[r2SCAN molecular dynamics] initially bare Al(111), then modified (added F: 10.9 per nm²), recoil ejection of F from the surface, kick along the outward normal to the F atom, which has 1 F-Al bond to the surface and is outermost, 0.83 nm² cell at 0 K, one trajectory after a recoil of 8.906 eV: outward normal displacement of F at t = 5.88 fs = 0.54 angstrom, outward normal displacement of F at t = 12.74 fs = 1.07 angstrom, outward normal displacement of F at t = 19.54 fs = 1.51 angstrom, outward normal displacement of F at t = 29.22 fs = 2.03 angstrom, outward normal displacement of F at t = 40.29 fs = 2.56 angstrom, outward normal displacement of F at t = 50.22 fs = 3.00 angstrom